First-principles data

With r²SCAN+rVV10, we obtain for CO adsorbed on amorphous SiO₂ with 4.1 F per nm² (coverage 0.69 per nm², intact) (remark: not checked against measurements; one small patch, and a learned potential made the glass; the surface is metastable, as it has a lower form) a binding energy to the surface (negative if bound) of -0.20 eV.